DFT results

trigonal Se, +0.8% equibiaxial strain in (11-20); PBEsol+D3 (remark: doubtful: it relaxed to a cell whose proportions differ from the given one's by over 8%); energy relative to the unstrained cell 0.754 meV/atom; mean in-plane stress, positive in tension 0.758 GPa
AgBi3S6 in P-1, +1.6% uniaxial deformation along [010]; optPBE-vdW; energy relative to the unstrained cell 1.206 meV/atom; uniaxial stress, positive in tension 0.969 GPa
stannite-type Cu2MnS4Sn, +1.5% equibiaxial strain in (110); PET-OMat-S (machine-learned potential); energy relative to the unstrained cell 3.276 meV/atom; mean in-plane stress, positive in tension 1.691 GPa
weberite O7Sb2Sr2, -2.4% equibiaxial strain in (001); r²SCAN; energy relative to the unstrained cell 16.62 meV/atom; mean in-plane stress, positive in tension -8.419 GPa
Ag2MgS4Sn in P-42m, -3% biaxial strain in (001), no Poisson relaxation; SOGGA; energy relative to the unstrained cell 18.47 meV/atom; mean in-plane stress, positive in tension -4.529 GPa
CdO3Sn in P21/m, -0.75% uniaxial deformation along [010]; WC; energy relative to the unstrained cell 0.434 meV/atom; uniaxial stress, positive in tension -1.188 GPa
Cl3K2Tl in Immm, +1.5% equibiaxial strain in (100); GGA-PBEsol; energy relative to the unstrained cell 1.417 meV/atom; mean in-plane stress, positive in tension 0.480 GPa
Ge9Si in I-4m2, -0.8% uniaxial deformation along [110]; DFT-LDA; energy relative to the unstrained cell 0.466 meV/atom; uniaxial stress, positive in tension -0.862 GPa
BrCl3Sb4Se4 in P3m1, -3.6% uniaxial deformation along [1-100]; r2SCAN+D3(BJ); energy relative to the unstrained cell 5.167 meV/atom; uniaxial stress, positive in tension -1.433 GPa
γ-Ge3N4 in Fd-3m, +2% uniaxial strain along [001]; r²SCAN; energy relative to the unstrained cell 3.682 meV/atom; uniaxial stress, positive in tension 5.949 GPa
Zr3SeS5 in R3, -0.5% biaxial strain in the (0001) plane; rVV10; energy relative to the unstrained cell 0.547 meV/atom; mean in-plane stress, positive in tension -0.747 GPa
GeIKO6 in P312, +1.2% uniaxial deformation along [1-100]; optB86b-vdW; energy relative to the unstrained cell 0.842 meV/atom; uniaxial stress, positive in tension 1.624 GPa
GaAl3N4 in R-3m, -0.75% uniaxial strain along [1-100]; GGA-PBEsol; energy relative to the unstrained cell 0.801 meV/atom; uniaxial stress, positive in tension -3.891 GPa
Ru3V2Zn in P4/mmm, -1.6% uniaxial deformation along [001]; HSE; energy relative to the unstrained cell 3.204 meV/atom; uniaxial stress, positive in tension -4.753 GPa
epsilon-In2S3, +0.5% equibiaxial strain in (10-10); r²SCAN; energy relative to the unstrained cell 0.422 meV/atom; mean in-plane stress, positive in tension 0.596 GPa
Li2TiF6 in P-31m, +3.38% shear strain between [0001] and [1-100]; GGA-PBEsol; energy relative to the unstrained cell 1.551 meV/atom; shear stress 1.443 GPa
Cd2Hg4STe5 in P3m1, +1.5% [1-100] uniaxial strain, lateral dimensions fixed; r²SCAN; energy relative to the unstrained cell 1.368 meV/atom; uniaxial stress, positive in tension 0.883 GPa
IrSiTa in F-43m, -1.5% uniaxial deformation along [111]; GGA-PBEsol; energy relative to the unstrained cell 3.651 meV/atom; uniaxial stress, positive in tension -4.386 GPa
HfSe10Zr4 in P-3m1, +2% uniaxial deformation along [11-20]; r2SCAN+rVV10; energy relative to the unstrained cell 3.438 meV/atom; uniaxial stress, positive in tension 2.128 GPa
MoS2Se6W3 in P3m1, +1.5% biaxial strain in (0001), no Poisson relaxation; PET-OMat-S+D3(BJ) (machine-learned potential); energy relative to the unstrained cell 6.365 meV/atom; mean in-plane stress, positive in tension 3.412 GPa
GaAl5SbAs5 in P3m1, -3% biaxial strain in the (0001) plane; SevenNet-0 (machine-learned potential); energy relative to the unstrained cell 17.55 meV/atom; mean in-plane stress, positive in tension -3.942 GPa
Cl6Cs2InLi in P-3m1, +1.5% uniaxial deformation along [1-100]; GGA-PBEsol; energy relative to the unstrained cell 0.455 meV/atom; uniaxial stress, positive in tension 0.340 GPa
Ca2Mg3Pd2 in C2/m, +2% biaxial strain in the (001) plane, other dimensions held; PET-OMat-S (machine-learned potential); energy relative to the unstrained cell 5.377 meV/atom; mean in-plane stress, positive in tension 1.766 GPa
Hg2STe in P-4m2, +1% biaxial strain in the (001) plane; Stillinger-Weber (force field); energy relative to the unstrained cell 0.904 meV/atom; mean in-plane stress, positive in tension 0.501 GPa
delafossite AgInO2 in R-3m, +1% uniaxial deformation along [11-20]; DFT-LDA; energy relative to the unstrained cell 0.580 meV/atom; uniaxial stress, positive in tension 1.298 GPa
MgCd5S6 in Cm, -1.2% biaxial strain in the (010) plane; r2SCAN+rVV10; energy relative to the unstrained cell 1.913 meV/atom; mean in-plane stress, positive in tension -1.030 GPa
GeMoSi in P3212, +1.5% equibiaxial strain in (0001); r²SCAN; energy relative to the unstrained cell 7.038 meV/atom; mean in-plane stress, positive in tension 5.143 GPa
Al4NP3 in Amm2, -0.75% biaxial strain in the (001) plane; PET-OMAD-S (machine-learned potential); energy relative to the unstrained cell 0.798 meV/atom; mean in-plane stress, positive in tension -0.975 GPa
Mg2Cd3S4Se in Imm2, -0.75% biaxial strain in the (001) plane; GGA-PBEsol; energy relative to the unstrained cell 0.406 meV/atom; mean in-plane stress, positive in tension -0.357 GPa
BaCl3S3Sr2Tl3 in Cm, -1% equibiaxial strain in (001); GGA-PBEsol; energy relative to the unstrained cell 0.934 meV/atom; mean in-plane stress, positive in tension -0.487 GPa
SeO2 in P42/mbc, -1% biaxial strain in the (001) plane; MACE-MPA-0+D3(BJ) (machine-learned potential); energy relative to the unstrained cell 0.642 meV/atom; mean in-plane stress, positive in tension -0.721 GPa
high-temperature tetragonal NbO5P, -0.8% equibiaxial strain in (100); r2SCAN+D3(BJ)-ATM; energy relative to the unstrained cell 1.290 meV/atom; mean in-plane stress, positive in tension -2.194 GPa